Within DFT-r2SCAN, the 12 O atoms (those within 4 Å of the defect) at an O vacancy (charge +2; the missing O was bonded to 2 In, 1 Ga and 1 Zn; nearest metals In at 2.0 Å, Zn at 2.1 Å, Ga at 2.3 Å, In at 2.8 Å and In at 2.8 Å) in a-InGaZnO4 model prepared by cooling at 3 K/ps (remark: not checked against measurements; a learned potential made the glass; includes a lasting rearrangement of the glass; without the cell's charged background, about 0.2 eV higher per unit of positive charge) is found to have an initial-state ⟨E_B(defect) − E_B(no defect)⟩ for the O 1s level of the same atoms of 0.10 eV.